r2SCAN+rVV10 run on CsRbSnTeS2 (C2/m) finished: mean on-site interatomic force constant (IFC) for Cs = 24 N/m, mean on-site interatomic force constant (IFC) for Rb = 26 N/m, mean on-site interatomic force constant (IFC) for Sn = 215 N/m, mean on-site interatomic force constant (IFC) for Te = 75 N/m, mean on-site interatomic force constant (IFC) for S = 98 N/m
r2SCAN and r2SCAN+rVV10 run on BeGeSb2 (I-42d) finished: low-frequency dielectric constant = 15
DFT-r2SCAN run on LiInF4 (Pbcn) finished: mean on-site interatomic force constant (IFC) for Li = 62 N/m, mean on-site interatomic force constant (IFC) for In = 333 N/m, mean on-site interatomic force constant (IFC) for F = 118 N/m
DFT-r2SCAN run on orthorhombic magnesium zinc sulfide (MgZnS2) (Pmn2_1) finished: average LO phonon energy = 47 meV
r2SCAN+U run on Sr3Ni2O6 (R-3c) finished: root-mean-square displacement of Sr along one axis at 0 K = 0.037 angstrom, root-mean-square displacement of Ni along one axis at 0 K = 0.038 angstrom, root-mean-square displacement of O along one axis at 0 K = 0.055 angstrom
DFT-r2SCAN run on trigonal Ta2N (ditantalum nitride) (P-31m) finished: root-mean-square displacement of Ta along one axis at 0 K = 0.026 angstrom, root-mean-square displacement of N along one axis at 0 K = 0.047 angstrom
r2SCAN+SOC run on Ag2GeTeS2 (Imm2) (remark: The undoped crystal's own electrons and holes change the coefficient by 10 μV/K or more up to 10¹⁸ per cm³ at 600 K and up to 10¹⁹ at 900 K, and the second set's often at heavier doping and lower temperature too. Those values, of which some even have their sign reversed, hang on the gap, and on giving electrons and holes the same relaxation time. r2SCAN usually makes a gap too narrow. HSE06 gives these bands a gap of 0.97 eV) finished: intrinsic electrical conductivity in the a direction divided by the relaxation time at 300 K = 0.00077 ×10¹⁸ per Ω m s, intrinsic electrical conductivity in the a direction divided by the relaxation time at 600 K = 0.14 ×10¹⁸ per Ω m s, intrinsic electrical conductivity in the a direction divided by the relaxation time at 900 K = 1.2 ×10¹⁸ per Ω m s, undoped conductivity σ along lattice vector b divided by scattering time τ at 300 K = 0.00015 ×10¹⁸ per Ω m s, undoped conductivity σ along lattice vector b divided by scattering time τ at 600 K = 0.021 ×10¹⁸ per Ω m s, undoped conductivity σ along lattice vector b divided by scattering time τ at 900 K = 0.13 ×10¹⁸ per Ω m s
HSE06+SOC run on rhombohedral gallium aluminum oxide (GaAl7O12) (R-3), conduction electrons finished: 600 K Seebeck coefficient when doped to 1e+18 carriers per cubic centimeter = -467 uV/K, 600 K Seebeck coefficient when doped to 1e+19 carriers per cubic centimeter = -273 uV/K, 600 K Seebeck coefficient when doped to 1e+20 carriers per cubic centimeter = -106 uV/K
r2SCAN+rVV10 run on monoclinic Sr3Si2As4 (C2/c), for T = 600 K finished: intragrain lattice thermal conductivity along a for a grain size of 100 nm = 1.6 W/m·K, lattice thermal conductivity κL of an individual 100 nm crystallite along the b axis = 1.3 W/m·K, lattice contribution to the thermal conductivity along c within one grain of size 100 nm = 1.4 W/m·K
DFT-r2SCAN run on rhombohedral scandium aluminum oxide (Sc3AlO6) (R-3), for T = 600 K finished: lattice contribution to the thermal conductivity parallel to a = 8.5 W/m·K, lattice contribution to the b-axis thermal conductivity = 8.5 W/m·K, lattice thermal conductivity along the c axis = 7.4 W/m·K
DFT-r2SCAN run on MgZn2-type ZrTc2 finished: highest phonon energy ħω_max = 35 meV
r2SCAN+U run on V3O5 (P2/c) finished: root-mean-square displacement of V along one axis at 0 K = 0.037 angstrom, root-mean-square displacement of O along one axis at 0 K = 0.053 angstrom
DFT-r2SCAN run on La5O2NS4 (C2/m) finished: percent change in lattice parameter a per 1% change in volume = 0.31, relative change in lattice constant b (%) for a volume expansion of 1% = 0.22, percentage lattice strain Δc/c at 1% volume dilatation = 0.44
r2SCAN+SOC run on orthorhombic AgInSeS (I2_12_12_1) (remark: The undoped crystal's own electrons and holes change the coefficient by 10 μV/K or more up to 10¹⁸ per cm³ at 600 K and up to 10¹⁹ at 900 K, and the second set's often at heavier doping and lower temperature too. Those values, of which some even have their sign reversed, hang on the gap, and on giving electrons and holes the same relaxation time. r2SCAN usually makes a gap too narrow. HSE06 gives these bands a gap of 1.23 eV) finished: intrinsic electrical conductivity in the a direction divided by the relaxation time at 600 K = 0.0077 ×10¹⁸ per Ω m s, intrinsic electrical conductivity in the a direction divided by the relaxation time at 900 K = 0.13 ×10¹⁸ per Ω m s, undoped conductivity σ along lattice vector b divided by scattering time τ at 600 K = 0.0067 ×10¹⁸ per Ω m s, undoped conductivity σ along lattice vector b divided by scattering time τ at 900 K = 0.11 ×10¹⁸ per Ω m s, intrinsic electrical conductivity in the c direction divided by the relaxation time at 600 K = 0.0081 ×10¹⁸ per Ω m s, intrinsic electrical conductivity in the c direction divided by the relaxation time at 900 K = 0.13 ×10¹⁸ per Ω m s
r2SCAN+rVV10 and r2SCAN run on tetragonal Ba2GeTe2F2 (P-4m2) finished: frequency of the strongest IR mode = 253 cm⁻¹, intensity of the strongest IR band = 656 km/mol, total integrated IR intensity = 2146 km/mol, highest LO frequency of the IR-active modes = 322 cm⁻¹
HSE06+SOC run on trigonal bismuth tin sulfide (Bi4SnS7) (P-3m1) finished: ni at 300 K = 2.3e+15 cm⁻³, ni at 600 K = 8.8e+17 cm⁻³, ni at 900 K = 7.6e+18 cm⁻³